Simulation summary

| Compound | Space group | System | Method | Remark | E$_f$ [eV] |
|---|---|---|---|---|---|
| MnPS3 | C2/m | neutral S-on-P antisite, 30-atom cell, from the pure elements | LDA | doubtful: it includes the strain energy of another functional's geometry | 1.8 |